Calculated properties

1. Hf3BN2 (No. 71): PET-OMAD-S (machine-learned potential) minimum optical phonon frequency ω_min at the Γ point (imaginary modes negative) 123.2 cm-1
2. Al3VO4Cl4 (Fmm2), on the lattice of Sc3VO4Cl4: HSE06+D3(BJ) minimum optical phonon frequency ω_min at the Γ point (imaginary modes negative) 79.21 cm-1
3. InZr4O2Se (No. 187): SevenNet-0 (machine-learned potential) minimum optical phonon frequency ω_min at the Γ point (imaginary modes negative) 67.01 cm-1
4. AgNi3N (No. 221): PET-OMat-S (machine-learned potential) minimum optical phonon frequency ω_min at the Γ point (imaginary modes negative) 132.1 cm-1
5. KLiZnO2 (P3m1): DFT (PBEsol) minimum optical phonon frequency ω_min at the Γ point (imaginary modes negative) 115.6 cm-1, ε_∞ (isotropic average) 3.703, direction-averaged lattice contribution to the thermal conductivity at 300 K 6.183 W/(m·K), phonon thermal conductivity κ_ph in the plane normal to c at 300 K 7.304 W/(m·K), lattice thermal conductivity κ_L along c at 300 K 3.941 W/(m·K), isotropic average of the lattice thermal conductivity tensor at 300 K in the absence of isotopic disorder 6.286 W/(m·K)
6. InRhTiMg (No. 216): DFT (PBEsol) minimum optical phonon frequency ω_min at the Γ point (imaginary modes negative) 156.2 cm-1, optical birefringence (extraordinary minus ordinary) 0.000
7. PbSn2Si (No. 187), -3% uniaxial deformation along [0001]: HSEsol minimum optical phonon frequency ω_min at the Γ point (imaginary modes negative) 18.60 cm-1
8. TaScMg (No. 156): DFT (PBEsol) minimum optical phonon frequency ω_min at the Γ point (imaginary modes negative) 110.5 cm-1, phonon-induced electrical resistivity parallel to the basal plane at 300 K 48.64 μΩ·cm, c-axis electron-phonon resistivity at 300 K 160.0 μΩ·cm, electron mean free path λ (300 K) 4.595 nm
9. InCuNi (No. 74): SevenNet-0 (machine-learned potential) minimum optical phonon frequency ω_min at the Γ point (imaginary modes negative) -36.59 cm-1
10. NiRh2Ti (No. 123): DFT (r2SCAN) minimum optical phonon frequency ω_min at the Γ point (imaginary modes negative) 171.0 cm-1
11. SrMgNiGa (R3m): DFT (PBEsol) minimum optical phonon frequency ω_min at the Γ point (imaginary modes negative) 87.73 cm-1, phonon-induced electrical resistivity parallel to the basal plane at 300 K 15.17 μΩ·cm, c-axis electron-phonon resistivity at 300 K 71.14 μΩ·cm, λ_e-ph 0.355, electron mean free path λ (300 K) 7.470 nm
12. ScSr2O4 (No. 139): SevenNet-0 (machine-learned potential) minimum optical phonon frequency ω_min at the Γ point (imaginary modes negative) 69.79 cm-1
13. GaCo2Fe (No. 225): HSE03 minimum optical phonon frequency ω_min at the Γ point (imaginary modes negative) 181.6 cm-1
14. PbSi4C2Ge3 (No. 44): DFT (PBEsol) minimum optical phonon frequency ω_min at the Γ point (imaginary modes negative) 51.04 cm-1
15. Ti2HfS6 (No. 148): PET-OMat-S+D3(BJ) (machine-learned potential) minimum optical phonon frequency ω_min at the Γ point (imaginary modes negative) 69.72 cm-1
16. germanium oxide (No. 46): DFT (r2SCAN) minimum optical phonon frequency ω_min at the Γ point (imaginary modes negative) 79.10 cm-1